Simulation summary

compound  space group  theory  resistivity of a square wire of width 8 nm at 300 K [μΩ-cm]
LiCu3Zn2  P-3m1  GGA-PBEsol  13.4
trigonal Na2TaN2  P-3m1, trigonal  GGA-PBEsol  36.6
LuGa3  Pm-3m  GGA-PBEsol  23.9
cubic Sc3SnB  Pm-3m, cubic  GGA-PBEsol  115.4
rhombohedral Ca2Pd3Ga  R-3m, rhombohedral  GGA-PBEsol  19.6
rock-salt LaTe  Fm-3m, cubic  GGA-PBEsol  35.7
AlB2-type ScB2  P6/mmm, hexagonal  GGA-PBEsol  17.8
tetragonal NaPtH2  P4/mmm, tetragonal  GGA-PBEsol  6.4
AlB2-type NbB2  P6/mmm  GGA-PBEsol  15.7
fluorite-type PtAl2  Fm-3m, cubic  GGA-PBEsol  16.9
B2 LiTl  -  GGA-PBEsol  16.3
hexagonal SrNi2Ge  P6_3/mmc, hexagonal  GGA-PBEsol  13.4